PBE0-D3(BJ)//ωB97X-D3(BJ) gives the gas-phase dissociation InMe2(NMe3) → InMe2 + NMe3 (remark: not checked against measurements) a bond dissociation energy at 0 K of 0.63 eV. r2SCAN-D4//ωB97X-D3(BJ) gives the reaction Ge(GeH3)Cl3(g) → GeCl3(g) + GeH3(g) (remark: not checked against measurements) a bond dissociation energy at 0 K of 2.70 eV. ωB97M-V//ωB97X-D3(BJ) predicts that the gas-phase dissociation Pt(OAc)2 → Pt(OAc) + OAc (remark: not checked against measurements) has a bond dissociation energy at 0 K of 4.76 eV. B2GP-PLYP-D3(BJ)//ωB97X-D3(BJ) gives the gas-phase dissociation SiPhF3 → SiPhF2 + F (remark: not checked against measurements) a bond dissociation energy at 0 K of 6.94 eV. ωB97M-V//ωB97X-D3(BJ) predicts that the reaction SnCl2(CO)(g) → SnCl2(g) + CO(g) (remark: not checked against measurements) has a bond dissociation energy at 0 K of 0.17 eV. r2SCAN-D4//ωB97X-D3(BJ) gives the gas-phase dissociation TeMe(SiH3) → Te(SiH3) + CH3 (remark: not checked against measurements) a bond dissociation energy at 0 K of 2.01 eV. B2GP-PLYP-D3(BJ)//ωB97X-D3(BJ) gives the gas-phase dissociation ReO2Cl → ReOCl + O (remark: not checked against measurements) a bond dissociation energy at 0 K of 7.02 eV. B2GP-PLYP-D3(BJ)//ωB97X-D3(BJ) gives the gas-phase bond fission of SiF(SH) yielding Si(SH) + F (remark: not checked against measurements) a bond dissociation energy at 0 K of 6.07 eV. PBE0-D3(BJ)//ωB97X-D3(BJ) gives the gas-phase dissociation Co(CO)(NO)(SMe2) → Co(NO)(SMe2) + CO (remark: not checked against measurements) a bond dissociation energy at 0 K of 1.66 eV. CCSD(T)//ωB97X-D3(BJ) gives the gas-phase dissociation WO(NH2)2 → W(NH2)2 + O (remark: not checked against measurements; some of this molecule's thresholds have a large triples correction; a ground state's spin is unsure) a bond dissociation energy at 0 K of 8.10 eV. r2SCAN-D4//ωB97X-D3(BJ) predicts that the gas-phase dissociation TaF5(CO) → TaF5 + CO (remark: not checked against measurements) has a bond dissociation energy at 0 K of 0.41 eV. ωB97M-V//ωB97X-D3(BJ) predicts that the gas-phase dissociation Pt(CO)2(SMe2) → Pt(CO)2 + Me2S (remark: not checked against measurements) has a bond dissociation energy at 0 K of 0.73 eV.